First-principles data

PtSSe, sheet / GGA-PBEsol (remark: doubtful) / electron affinity: 4.85 eV
GeSe, freestanding sheet / GGA-PBEsol / electron affinity: 3.44 eV
indium selenide (InSe), freestanding sheet / r²SCAN+D4+SOC / electron affinity: 4.20 eV
In$_8$Te$_2$Se$_5$S, freestanding sheet, uniaxially strained in-plane by -1.5%, normal to a shortest lattice vector / HSE06@PBE / electron affinity: 3.90 eV
AlIn$_4$GaTe$_3$Se$_3$, freestanding sheet, biaxially strained in plane by -1.5% / GGA-PBE (remark: doubtful) / electron affinity: 3.75 eV
Bi$_5$SbSeTe$_8$, freestanding sheet, biaxially strained in plane by -1% / HSE06@PBE / electron affinity: 4.21 eV
Bi$_5$SbS$_9$, freestanding sheet / r²SCAN+D4 (remark: doubtful) / electron affinity: 5.22 eV
Sb4Se3Te3, sheet, -3% biaxial strain in its plane / GGA-PBEsol / electron affinity: 4.56 eV